Computed values

With HSE06, we obtain for diffusion of the $\mathrm{Si_{In}}$-$\mathrm{V_{In}}$ complex in InP [F$\bar{4}$3m] (zinc-blende, -2 charge state) a migration barrier (in all three dimensions) of 3.14 eV and a top of the highest hop in which the guest moves of 3.14 eV. Calculations on a dilute Mn solute in Mo9Se11 [P63/m] with r2SCAN (remark: it replaces Mo; with a chemical potential of 0.0 eV for the replaced atom) yield a heat of solution from its element of -0.04 eV.